Simulation summary

NH₃ adsorbate on Ru(0001) precovered with acetylacetonate (acac) at an areal density of 2.5 nm⁻², 1.59 nm² cell, acac: acetylacetonate by r2SCAN+rVV10//rev-vdW-DF2 (remark: the same calculation in rev-vdW-DF2 missed its lab check on clean surfaces; the clean surface's cell may differ in width) -> change in E_ads with respect to the pristine surface (positive = less strongly bound) -0.18 eV
adsorbed NH₂NH on a molybdenum (110) surface already covered with 1.7 ethylbenzene molecules per square nanometer, 1.75 nm² cell, PhEt: ethylbenzene by rev-vdW-DF2 (remark: this method missed its lab check on clean surfaces; the search may have missed a lower arrangement of the layer; the clean surface's cell may differ in width) -> change in E_ads with respect to the pristine surface (positive = less strongly bound) 0.24 eV
RhCp(CO)2 adsorbed on Rh(111) precovered with 12.7 H per nm², 1.57 nm² cell by rev-vdW-DF2 (remark: this method missed its lab check on clean surfaces; it may split as it lands) -> change in E_ads with respect to the pristine surface (positive = less strongly bound) 0.59 eV
CH2CH adsorbed on Ir(111) precovered with 3.9 C per nm², 1.03 nm² cell by optB88-vdW//rev-vdW-DF2 (remark: the same calculation in rev-vdW-DF2 missed its lab check on clean surfaces; an adsorbed state may be short-lived; the search may have missed a lower arrangement of the layer) -> change in E_ads with respect to the pristine surface (positive = less strongly bound) 0.37 eV
CuCl on Al-terminated θ-CuAl₂(001) with 5.5 preadsorbed Cl atoms per nm², cell cross-section 1.46 nm^2 by optB88-vdW//rev-vdW-DF2 (remark: the same calculation in rev-vdW-DF2 missed its lab check on clean surfaces; the layer rearranges into a higher form than its reference, and a lower one may exist; an adsorbed state may be short-lived) -> change in E_ads with respect to the pristine surface (positive = less strongly bound) 0.62 eV